First-principles data

Formula	System	Functional	Remark	Valence band maximum below the vacuum level [eV]
USbAsO6	freestanding sheet, +3% equibiaxial in-plane strain	DFT-r2SCAN	doubtful	6.7